| Compound | Symmetry | Functional | Result |
|---|---|---|---|
| TlPuO<sub>3</sub>(SeO<sub>3</sub>) | No. 1 | r2SCAN+U | 6s orbital population per Tl atom (occupied states) 1.8; band center ε_6s − E<sub>VBM</sub> of occupied Tl states -2.15 eV; 6p orbital population per Tl atom (occupied states) 0.4; band center ε_6p − E<sub>VBM</sub> of occupied Tl states -2.59 eV; 6d orbital population per Pu atom (occupied states) 1.6; band center ε_6d − E<sub>VBM</sub> of occupied Pu states -3.74 eV |
| Zr<sub>5</sub>Ga<sub>3</sub>S | No. 193 | r²SCAN | 4d orbital population per Zr atom (occupied states) 3.0; centroid of the occupied Zr 4d PDOS (E<sub>F</sub> = 0) -1.93 eV; 4s orbital population per Ga atom (occupied states) 1.2; centroid of the occupied Ga 4s PDOS (E<sub>F</sub> = 0) -6.35 eV; 4p orbital population per Ga atom (occupied states) 2.4; centroid of the occupied Ga 4p PDOS (E<sub>F</sub> = 0) -1.86 eV |